Computed values

| compound | space group | case | functional | remark | result |
|---|---|---|---|---|---|
| LuAg2 | I4/mmm | r2SCAN structure | r2SCAN + SOC | - | product ρλ of resistivity and mean free path (constant mean free path, along a) 15.9 ×10⁻¹⁶ Ω m²; product ρλ of resistivity and mean free path (constant mean free path, along c) 16.7 ×10⁻¹⁶ Ω m²; product ρλ of resistivity and mean free path (constant mean free path, from the conductivity's mean over directions) 16.2 ×10⁻¹⁶ Ω m² |
| wet-etch step in which HCl in water breaks the Si–Si bond of the SiH3-SiH3 model of silicon | - | 3 further explicit waters, etchant at 1 mol/L, its parts already together, direct path with no adduct | LC-ωPBE-D3(BJ)/SMD//B3LYP-D4 | this method missed its lab check; the change with temperature is unreliable | log10 of the Eyring rate per bond in s⁻¹ (80 °C, 1 mol/L of preassociated etchant) -8.9 |
| substitutional Cl on the Al site at the RuAl(110)/Ti(0001) coincidence interface | - | one solute atom per 1.26 nm², matched at 10:18 surface cells, rotated by 5.3°, Ti strained by -2.2% and -4.2% | DFT (r2SCAN) | not checked against measurements; an idealized interface, with no sites tried inside the Ti; the conductor would break within itself first | free-surface segregation energy from a substitutional site in bulk RuAl (negative if bound) (solute on the Ti fracture surface) -4.91 eV |
| reaction Cu(iPr-amd)* → Cu* + iPr-amd* on Al-terminated θ-CuAl2(001) precovered with 15.9 Al per nm² | - | 1.83 nm² cell, iPr-amd: N,N'-diisopropylacetamidinate | harmonic transition-state theory on r2SCAN+rVV10//rev-vdW-DF2 | the same calculation in rev-vdW-DF2 missed its lab check on clean surfaces' barriers; the barrier may be too high, as the path starts above the reactants' lowest state; the saddle has no imaginary mode on a rigid slab; may be too fast, as any rise to the separated fragments isn't counted | log10 of the forward rate constant in s⁻¹ (200 °C) 8.5; log10 of the forward rate constant in s⁻¹ (300 °C) 9.3; log10 of the forward rate constant in s⁻¹ (400 °C) 9.9; log10 of the reaction probability per collision from the gas (300 °C) 0.0 |
| chlorine-passivated Si(100)-2×1 surface with a single Cl on every dimer atom | - | C atom (in CH3; bonded to 3 H, and to Si of the surface) of reacted HfCp2Me2 (split into C11H13ClHf (with Cl from the slab, with no bond to the surface) and CH3 (on Si)), coverage 0.85 per nm² | PBEsol ΔSCF on r2SCAN+rVV10 geometries | not checked against measurements; other products may be lower | core-level C 1s binding-energy shift (relative to C bonded to 3 H and Hf in gaseous HfCp2Me2) 0.47 eV |
| amorphous In-Zn oxide (In:Zn = 1:3) | - | O atom (bonded to 1 In and 3 Zn at 1.97 to 2.07 Å), defect-free, quenched sample 2 | DFT (r2SCAN) | such values missed their lab check; a learned potential made the glass | quadrupole coupling C_Q of ¹⁷O -2.66 MHz; field-gradient asymmetry η 0.37 |
| zinc-blende SiGe | F-43m | Mn interstitial defect (Mn(i)), an ordered alloy, net spin 4 μB at charge +1 and 3 μB at charge 0 | hybrid DFT (HSE06) | the spin is unsure; such energies were too low in their lab check | vertical photoionization energy (electron release from charge 0) 0.19 eV; vertical emission energy if radiative (hole capture at charge 0) 0.90 eV; vertical photoionization energy (hole release from charge +1) 1.07 eV |
| a-In-Zn-O (cation ratio In:Zn = 1:1) | - | O atom (of a hydroxyl; neighbours Zn at 1.96 Å (which has 5 O), Zn at 2.05 Å (4 O), In at 2.25 Å (5 O); H at 0.976 Å; 0.98 Å from the defect) at interstitial H (charge +1; as a hydroxyl; nearest metals Zn at 2.3 Å, Zn at 2.5 Å, In at 2.7 Å, Zn at 2.7 Å and In at 2.9 Å), 1 eV broadening, energy scale calibrated to ZnO's measured peak | LAK with a full core hole on r2SCAN geometries | not checked against measurements; a learned potential made the glass; includes a lasting rearrangement of the glass | peak cross-section of the O K-edge absorption (1st of 2 peaks) 1.36 Mb; peak cross-section of the O K-edge absorption (2nd of 2 peaks) 0.45 Mb |
| OH-terminated amorphous SiO2 (4.1 OH nm⁻²) | - | reaction O-H* + Ru(EtCp)2 → O-Ru(EtCp)* + EtCpH (Ru(EtCp)2 = bis(ethylcyclopentadienyl)ruthenium) at a full inhibitor layer of 1,2,4-triazole (bound by triazole + OH* → C2H2N3* + H2O; 3.4 per nm²), 1.45 nm² cell, gas at 10 Pa | transition-state theory on rev-vdW-DF2//r2SCAN+rVV10 | not checked against measurements; from a constrained structure, not a true saddle; one patch of a glass that a learned potential made; the final products' energy is unknown; the slab has a lower form; with estimated vibrations | log10 of the net rate per site in s⁻¹, ignoring competing reactions (150 °C) -66.9; log10 of the net rate per site in s⁻¹, ignoring competing reactions (250 °C) -54.8; log10 of the net rate per site in s⁻¹, ignoring competing reactions (350 °C) -46.5 |
| zinc-blende aluminium phosphide | - | H on the P site (H(P)), charge +2, H relaxed off the site, no free-carrier scattering, 1e20 defects/cm³, 300 K, relaxation-time approximation | r2SCAN + T-matrix and Boltzmann transport | this method missed its lab check on dopants that give free carriers; the defect's scattering is probably a little low | phonon frequency (below which 50% of the heat is carried) 2.1 THz; phonon mean free path (below which 50% of the heat is carried) 260 nm |
| W(110) (clean surface) | - | reaction [C4H10O3P]H* + Hf(MeCp)2Me(OMe) → [C4H10O3P]Hf(MeCp)2(OMe)* + CH4 (Hf(MeCp)2Me(OMe) = methoxo(methyl)bis(methylcyclopentadienyl)hafnium) at a full inhibitor layer of butylphosphonic acid (bound by BuPO3H2 → PC4H10O3* + ½ H2; 5.4 per nm²), 1.48 nm² cell | rev-vdW-DF2//r2SCAN+rVV10 | not checked against measurements; from a constrained structure, not a true saddle | transition-state energy (relative to the separated reactants) 4.91 eV; activation barrier (from the adsorbed state) 5.46 eV |
| gaseous SiMe3F⁺ | - | doublet, cation of: fluorotrimethylsilane | ωB97X-D3(BJ) | - | largest C-Si-F angle 114 degrees |
| amorphous In-Ga oxide (In:Ga = 3:1) | - | In atom (bonded to 6 O; 3.85 Å from the defect) at interstitial H (charge +1; as a hydroxyl; nearest metals In at 2.5 Å, In at 2.6 Å, In at 2.8 Å, In at 2.9 Å and In at 2.9 Å) | HSE06 on r2SCAN geometries | such values missed their lab check, which had only other elements; a learned potential made the glass | quadrupole coupling C_Q of ¹¹⁵In 170 MHz |
| a-InGaZnO4 | - | O atom (bonded to 1 In, 1 Ga and 2 Zn at 1.83 to 2.32 Å), defect-free, quenched sample 4 | DFT (r2SCAN) | such values missed their lab check; a learned potential made the glass | quadrupole coupling C_Q of ¹⁷O -2.79 MHz; field-gradient asymmetry η 0.87 |
| wet-etch step in which liquid water breaks the SiH(OH)-Si bond on a Si(100)-like edge of the H-capped Si10 cage | - | 3 further explicit waters, in pure water, direct path with no adduct | ωB97M-V/SMD//B3LYP-D4 | this method missed its lab check; the change with temperature is unreliable | Gibbs energy barrier at 80 °C (largest rise from the reactants or any minimum reached first) 88.7 kJ/mol; log10 of the Eyring rate per bond in s⁻¹ (80 °C, in pure water) -0.3; Gibbs energy barrier at 160 °C (largest rise from the reactants or any minimum reached first) 103.2 kJ/mol; log10 of the Eyring rate per bond in s⁻¹ (160 °C, in pure water) 0.5 |
| polar orthorhombic (Pca21) Hf0.5Zr0.5O2 with Y on 12.5% of the cation sites and compensating vacancies on 3.12% of the O sites | - | (001) film at -2% biaxial strain, one quasi-random Hf14Zr14Y4O62 cell | r2SCAN+rVV10 | not checked against measurements | lattice constant a 5.150 Å; lattice constant b 4.977 Å; lattice constant c 5.197 Å |